*MoO<sub>2</sub>Br<sub>2</sub> → *MoO<sub>2</sub>Br + *Br on Mo(321) predosed with boron to 16.2 atoms nm⁻², A = 1.11 nm² by r2SCAN+rVV10//rev-vdW-DF2 (remark: the same calculation in rev-vdW-DF2 missed its lab check on clean surfaces' barriers; the search may have missed a lower arrangement of the layer; the clean surface's value is doubtful) => energy of the transition state less that on the clean surface, both relative to the gas 3.72 eV